First-principles data

At the r2SCAN meta-GGA level, NaCuO2 [No. 12] (face: (0 0 1)) shows a {001} Wulff area fraction of 3 %.